## RhIn2 (P4/mmm)
GGA-PBEsol results
elastic constant C13: 80.66 GPa
elastic constant C33: 223.1 GPa
elastic constant C44: 44.26 GPa
Drude plasma energy (mean over directions): 6.104 eV
Drude plasma energy (in the basal plane): 6.682 eV
Drude plasma energy (along c): 4.740 eV

## WGe (P2_13, No. 198)
PBEsol+SOC results
density of states within about 0.2 eV of the Fermi level: 0.611 states/eV per atom

## CuAu-ordered GaAlN2 (P-4m2), +2.25% shear strain between [100] and [001]
GGA-PBEsol results
lowest optical phonon at the zone centre (negative if imaginary): 251.6 cm⁻¹
mean lattice thermal conductivity at 300 K: 131.7 W/(m K)
lattice thermal conductivity across the c axis at 300 K: 143.8 W/(m K)
lattice thermal conductivity along the c axis at 300 K: 107.3 W/(m K)
mean lattice thermal conductivity at 300 K with a single isotope of each element: 140.3 W/(m K)

## AlRuGa (Cmcm, No. 63), cell parameters taken from MgRuGa
optB88-vdW results
remark: doubtful: the average over energy may be far from the value at the Fermi level itself, and can even change the other way
density of states within about 0.2 eV of the Fermi level: 0.349 states/eV per atom

## Mg3PtPd2 (P4/mmm, No. 123)
MACE-MPA-0 (machine-learned potential) results
remark: doubtful: it relaxed to a cell whose proportions differ from the given one's by over 8%
lowest optical phonon at the zone centre (negative if imaginary): 77.72 cm⁻¹

## chalcopyrite BeSiN2
r²SCAN results
density: 3.248 g/cm³
mean distance to the nearest neighbour: 1.748 Å
lattice constant a: 4.050 Å
lattice constant c: 8.116 Å
mean distance from the Be site to its 4 nearest neighbours: 1.769 Å
lab value: BeSiN2 (wurtzite, P63mc): density 3.24 g/cm³ (X-ray density)

## ZrAuCu (P-6m2, No. 187)
GGA-PBEsol results
elastic constant C13: 102.2 GPa
elastic constant C33: 182.8 GPa
elastic constant C44: 48.92 GPa
Drude plasma energy (mean over directions): 5.128 eV
Drude plasma energy (in the basal plane): 4.698 eV
Drude plasma energy (along c): 5.894 eV

## half-Heusler MgAgSb
r2SCAN-L results
formation energy: -0.20 eV per atom

## In3Al2P2As3 (R3m, No. 160)
r2SCAN+SOC results
remark: doubtful: it includes the strain energy of another functional's geometry
formation energy: -0.47 eV per atom

## Hf4RhZn (P4/mmm, No. 123)
GGA-PBEsol results
lowest optical phonon at the zone centre (negative if imaginary): 63.04 cm⁻¹

## Sr2Mn2OSe2F2 (I4/mmm, No. 139)
SevenNet-l3i5 (machine-learned potential) results
bulk modulus: 64 GPa

## Ga3Al4N7 (R3m)
HISS+SOC results
calculated band gap: 4.78 eV

## ZrNbN2 (P4/mmm)
PET-MAD-S 1.6 (machine-learned potential) results
volume: 11.5 Å³ per atom

## PdIn (Pm-3m, No. 221), ε_[111] = +0.75%, uniaxial
r²SCAN results
remark: without LO-TO splitting
highest zone-center phonon frequency: 142 cm⁻¹

## Al7As2Sb5 (R3m, No. 160), uniaxial [11-20] strain of +2%, laterally clamped
DFT-LDA results
calculated smallest direct gap: 0.232 eV

## RbHS (Cmcm, No. 63), (001) in-plane biaxial strain of -2%
BEEF-vdW results
energy relative to the unstrained cell: 1.825 meV/atom
mean in-plane stress, positive in tension: -0.457 GPa

## RhPd2Sn (P4/mmm, No. 123)
RPA@PBEsol results
remark: doubtful: it includes the strain energy of another functional's geometry
formation energy: -0.42 eV per atom

## In3Ga3AlSb7 (R3m, No. 160)
r²SCAN results
lowest optical phonon at the zone centre (negative if imaginary): 22.99 cm⁻¹

## InSnSb (P3m1, No. 156), ε_[0001] = -1.5%, uniaxial
SevenNet-0 (machine-learned potential) results
lowest optical phonon at the zone centre (negative if imaginary): 64.47 cm⁻¹

## FrNa2AsS4 (I-42m, No. 121)
GGA-PBEsol results
formation energy: -0.79 eV per atom

## C15 ZrCo2 (Fd-3m), -0.8% uniaxial strain along [001]
HISS results
calculated band gap: 0.00 eV

## Lu2InSn3O6 (C2/m, No. 12), (010) plane strained biaxially by -3%, remaining dimensions unchanged
HSE results
calculated band gap: 0.00 eV

## Zr2Ag3 (P4/nmm)
GGA-PBEsol results
lowest optical phonon at the zone centre (negative if imaginary): 56.40 cm⁻¹

## Ta5TiCN5 (P3m1, No. 156)
SevenNet-0 (machine-learned potential) results
shear modulus (Hill average): 133.1 GPa
Young's modulus (Hill average): 348.4 GPa
elastic constant C11: 469.8 GPa
elastic constant C12: 200.5 GPa
elastic constant C13: 186.6 GPa
elastic constant C33: 686.7 GPa

## YPt2Al3 (P6/mmm, No. 191)
HSE results
density of states within about 0.2 eV of the Fermi level: 0.372 states/eV per atom
shear modulus (Hill average): 79.87 GPa
Young's modulus (Hill average): 201.2 GPa
elastic constant C11: 220.6 GPa
elastic constant C12: 79.61 GPa
elastic constant C13: 87.73 GPa

## IBr (P2_1/c, No. 14), external pressure of 2 GPa
HSE06+D3(BJ) results
remark: doubtful: it relaxed to a cell whose proportions differ from the given one's by over 8%
lowest optical phonon at the zone centre (negative if imaginary): 24.20 cm⁻¹

## Rb2K3LiO2Te (Pmm2, No. 25)
GGA-PBEsol results
remark: doubtful
mean electronic relative permittivity: 3.481
long-wavelength refractive index (mean over directions): 1.866

## α-PbO2-type GeO2 (Pbcn, No. 60), (001) in-plane biaxial strain of +1.5%
r²SCAN results
longest distance from O to its first shell of neighbours: 1.964 Å
strain normal to the (001) plane: -1.015 %

## B2Al4Sb5As (P3m1, No. 156)
GGA-PBEsol results
calculated band gap: 0.00 eV

## LuScZnIn (I4/mmm, No. 139), (110) in-plane biaxial strain of +3%
HSE results
density of states within about 0.2 eV of the Fermi level: 0.529 states/eV per atom
energy relative to the unstrained cell: 9.940 meV/atom
mean in-plane stress, positive in tension: 2.425 GPa

## Ti2SSe2Te (P3m1, No. 156)
rMS-RPBEl results
calculated band gap: 0.00 eV

## In3Ga5N8 (P3m1)
r²SCAN results
mean electron effective mass: 0.11 electron masses